## AlB2-type scandium diboride in P6/mmm, #191, pressure: 1.5 GPa
PET-MAD-S 1.6 (machine-learned potential) results
lowest optical phonon at the zone centre (negative if imaginary): 428.9 cm⁻¹

## In2Ni in I4/mcm, #140
PBEsol results
lowest optical phonon at the zone centre (negative if imaginary): 88.52 cm⁻¹
resistivity from phonons at 300 K (in the basal plane): 8.836 μΩ cm
resistivity from phonons at 300 K (along c): 14.48 μΩ cm
electron-phonon coupling constant λ: 0.398
electrons' mean free path at 300 K: 11.45 nm

## delafossite ScCuO2 in R-3m, #166, pressure: 5 GPa
PBEsol results
lowest optical phonon at the zone centre (negative if imaginary): 128.9 cm⁻¹

## TiAl2 in Fm-3m
PBEsol results
lowest optical phonon at the zone centre (negative if imaginary): 239.1 cm⁻¹